{"formula": "α-Al2O3", "sg": "R-3c", "case": "Ga migration by the interstitial mechanism, path: the lowest for long-range travel, charge +1", "xc": "DFT (r2SCAN)", "remark": "not checked against measurements", "migration barrier [eV]": 1.84}
{"formula": "hydroxylated monoclinic HfO2 (-111) facet with 2.3 terminal OH and 2.3 μ-OH groups per nm²", "case": "C atom (in C5HF6O2; bonded to H and 2 C) of reacted hexafluoroacetylacetone (enol) (split into C5HF6O2 (on Hf) and H (on O)), adsorbate coverage of 0.76 per nm²", "xc": "HSE06 ΔSCF on r2SCAN+rVV10 geometries", "remark": "not checked against measurements; other products may be lower", "core-level C 1s binding-energy shift (relative to C bonded to H and 2 C in gaseous Hhfac) [eV]": -1.68}
{"formula": "amorphous In-Zn oxide (In:Zn = 2:1)", "case": "Zn atom (neighbours O at 1.92, 1.96 and 1.97 Å; H at 1.72 Å; nearest metal In at 3.05 Å; 1.72 Å from the defect) at interstitial H (charge -1; as H on metal; nearest metals Zn at 1.7 Å, In at 1.8 Å, Zn at 3.0 Å, In at 3.2 Å and In at 3.3 Å)", "xc": "DFT (r2SCAN)", "remark": "not checked against measurements; a learned potential made the glass; usually not the lowest form at this charge; without the cell's charged background, about 0.2 eV higher per unit of positive charge; with the core hole its sign may differ", "initial-state Zn 1s binding-energy shift (relative to its element's mean in the defect-free film) [eV]": 0.45, "initial-state Zn 1s binding-energy shift (relative to the same atom without the defect) [eV]": 0.28}
{"formula": "Ni3Nb", "sg": "Pmmn, orthorhombic", "case": "DFT-r2SCAN optimised structure, a0 < c0 < b0", "xc": "LAK", "product ρλ of resistivity and mean free path (constant mean free path, along a) [×10⁻¹⁶ Ω m²]": 11.9, "product ρλ of resistivity and mean free path (constant mean free path, along b) [×10⁻¹⁶ Ω m²]": 10.6, "product ρλ of resistivity and mean free path (constant mean free path, along c) [×10⁻¹⁶ Ω m²]": 24.4, "product ρλ of resistivity and mean free path (constant mean free path, from the conductivity's mean over directions) [×10⁻¹⁶ Ω m²]": 13.7}
{"formula": "gas-phase association complex of HfCl4 and cyclo-(NHSiH2NHSiH2) preceding formation of Hf(NHSiH2NHSiH2Cl)Cl3", "case": "singlet; second reactant: a molecular model of a silazane ring of two Si; surface modeled: silicon nitride", "xc": "ωB97M-V//ωB97X-D3(BJ)", "remark": "not checked against measurements; a structure keeps a stray imaginary mode", "enthalpy at 298 K relative to the separated reactants [kJ/mol]": -90.7}
{"formula": "W", "sg": "Im-3m, cubic", "case": "substitutional Ag on the W site at the 1/2⟨111⟩ 71° mixed dislocation, b = 1/2⟨111⟩, line direction ⟨111⟩, slip plane (110), defect spacing of 8.2 Å along the line", "xc": "r2SCAN on PBEsol geometries", "remark": "this method missed its lab check", "binding energy to the dislocation (positive if they attract) [eV]": 1.12}
{"formula": "Al,Si-codoped t-ZrO2 (P42/nmc) with 12.5% Al and 6.25% Si on the cation sublattice and 3.12% of O sites vacant for charge compensation", "case": "0 GPa, Zr26Al4Si2O62 quasirandom supercell, single configuration", "xc": "r2SCAN+rVV10", "remark": "not checked against measurements", "mean optical permittivity": 4.73}
{"formula": "Si-doped antipolar orthorhombic Pbca ZrO2 with 6.25% of the cation sites occupied by Si", "case": "film constrained in plane to the (001) net of the polar phase, biaxially strained by +1%, own lowest-energy orientation, alloy modeled by one Zr30Si2O64 SQS", "xc": "HSE06 on r2SCAN+rVV10 geometries", "remark": "not checked against measurements", "calculated band gap (counting any defect levels) [eV]": 5.09}
{"formula": "β-Si3N4(0001) surface with 6.0 NH2 and 6.0 NH groups per nm²", "case": "adsorbed product of the step N-SiH2I* + NH3 → N-SiH2(NH2)* + HI (earlier: SiH2I2 binds at N-H and loses I as HI), adsorbate coverage of 0.67 per nm²", "xc": "r2SCAN on r2SCAN+rVV10 geometries", "remark": "the product may have lower forms", "shift of the vacuum level by the adsorbate (relative to the adsorbate-free surface) [eV]": 0.05}
{"formula": "Pbcn Hf0.5Zr0.5O2 (010) slab in vacuum (6 cation layers)", "case": "4.9 x 5.7 x 5.2 Å reference cell for hkl, interleaved Hf and Zr planes, uncovered surfaces", "xc": "r2SCAN+rVV10", "remark": "not checked against measurements", "surface energy (mean of both faces) [J/m2]": 1.63, "energy relative to the bulk monoclinic (P21/c) phase [meV per cation]": 568.0, "energy of the crystal that it was cut from relative to the bulk monoclinic (P21/c) phase [meV per cation]": 131.9, "magnitude of the difference between its faces' vacuum levels [eV]": 0.32}
{"formula": "MoBr4* + SiH3* → MoBr3* + SiH3Br* on tetragonal MoSi2(112) (Si termination)", "xc": "RPBE//rev-vdW-DF2", "remark": "this method puts whole depositions too far uphill", "reaction energy (each species adsorbed separately) [eV]": -0.94}
{"formula": "OH⁻-mediated Mo–O bond scission in the MoO3 model cluster MoO2(OH)-OMoO2OH in water", "case": "3 more waters included explicitly, 1 mol dm⁻³ etchant, proceeds by hydrolysis", "xc": "PBE0-D3(BJ)/SMD//B3LYP-D4", "remark": "this method missed its lab check; includes the metal's uptake of water; the metal may hold too few waters; forms with a further bridge, which can be much lower, were left out", "Gibbs energy of the reactant complex relative to the separated reactants (25 °C) [kJ/mol]": -106.9, "Gibbs energy of the transition state relative to the separated reactants (Mo-O breaks, 25 °C) [kJ/mol]": -71.2, "Gibbs energy of the product complex relative to the separated reactants (25 °C) [kJ/mol]": -90.3}